GeBiSbS4, sheet, +4% uniaxial strain in its plane, at right angles to a shortest lattice vector by vdW-DF (remark: doubtful) -> work function 6.35 eV
MoReSe4, sheet, on the lattice of MoReS4 by PBE -> work function 4.18 eV
HfTiS₂Se₂, two-dimensional (2D) nanosheet, in-plane εxx = εyy = +0.5% by PBEsol -> work function 5.52 eV
WReS₄, two-dimensional (2D) nanosheet by PBEsol -> work function 4.35 eV
Cr₃Se₄, two-dimensional (2D) nanosheet by PBEsol -> work function 5.12 eV
MoS₂, two-dimensional (2D) nanosheet, in-plane εxx = εyy = +1% by PBEsol -> work function 5.78 eV
HfSnSe₄, two-dimensional (2D) nanosheet, lattice fixed to that of HfSnS₄ by PBEsol -> work function 5.74 eV
CaSnSe₂Te, two-dimensional (2D) nanosheet, lattice fixed to that of PbSnSe₂Te by HSE06 (remark: doubtful: this k-mesh is coarse for a metal) -> work function 5.44 eV
ordered VSe₁.₅Te₀.₅, two-dimensional (2D) nanosheet, in-plane εxx = εyy = -2.4% by PBE (remark: doubtful) -> work function 4.85 eV
NiFePBr, two-dimensional (2D) nanosheet, uniaxial ΔL/L0 = -1.6% along the in-plane direction orthogonal to a shortest lattice vector by r2SCAN (remark: doubtful) -> work function 4.89 eV
WPI, two-dimensional (2D) nanosheet by PBE (remark: doubtful) -> work function 4.86 eV
Ge, two-dimensional (2D) nanosheet by PBEsol (remark: doubtful) -> work function 4.55 eV
Mo2ReS5Se, sheet, -0.8% biaxial strain in its plane by LDA (remark: doubtful) -> work function 4.11 eV
TaSnTe₄, two-dimensional (2D) nanosheet, in-plane εxx = εyy = +3% by PBEsol -> work function 5.12 eV
WReSe₃Te, two-dimensional (2D) nanosheet by PBE (remark: doubtful) -> work function 4.34 eV
Hf₂Sn₂SSe₇, two-dimensional (2D) nanosheet by r2SCAN (remark: doubtful) -> work function 6.04 eV
TiSnS₄, two-dimensional (2D) nanosheet, in-plane εxx = εyy = +1.2% by WC -> work function 6.39 eV
NbMoS4, sheet, +1% uniaxial strain in its plane, at right angles to a shortest lattice vector by PW91 -> work function 6.09 eV
TaWS₄, two-dimensional (2D) nanosheet, in-plane εxx = εyy = +1.2% by PBE -> work function 5.87 eV
MnFeBr₄, two-dimensional (2D) nanosheet by r2SCAN (remark: doubtful: the run may have ended in a false, metastable or unconverged electronic or spin state) -> work function 5.16 eV
HfZrNbSe₆, two-dimensional (2D) nanosheet, in-plane εxx = εyy = -0.75% by PBE -> work function 5.12 eV
CdNiTiTe₄, two-dimensional (2D) nanosheet, in-plane εxx = εyy = +1% by PBE (remark: doubtful) -> work function 4.61 eV
Zr₂P₂ClBr, two-dimensional (2D) nanosheet, in-plane εxx = εyy = -2% by r2SCAN (remark: doubtful) -> work function 3.93 eV
PtSSe, sheet by PBEsol (remark: doubtful) -> work function 4.74 eV
ReWS₃Se, two-dimensional (2D) nanosheet by PBEsol (remark: doubtful) -> work function 4.45 eV
Fe2PCl, sheet, +1% uniaxial strain along a shortest lattice vector by PBEsol (remark: doubtful: the cells may differ in a second way, such as a distortion that only some of them made, so their differences needn't come from the stated change) -> work function 5.49 eV
NbWZrS6, sheet by PBE -> work function 5.97 eV
Nb₂SnMoS₈, two-dimensional (2D) nanosheet by PBE -> work function 5.89 eV
VSnS₂Se₂, two-dimensional (2D) nanosheet, lattice fixed to that of TaSnS₂Se₂ by WC -> work function 5.88 eV
TaSnS₄, two-dimensional (2D) nanosheet, uniaxial ΔL/L0 = +0.75% along the in-plane direction orthogonal to a shortest lattice vector by PBEsol -> work function 5.54 eV
Ge₂P₂Te, two-dimensional (2D) nanosheet, in-plane εxx = εyy = -1.2% by LDA -> work function 5.06 eV
TiSSe, two-dimensional (2D) nanosheet, uniaxial ΔL/L0 = -1.2% along the in-plane direction orthogonal to a shortest lattice vector by LDA+SOC -> work function 5.73 eV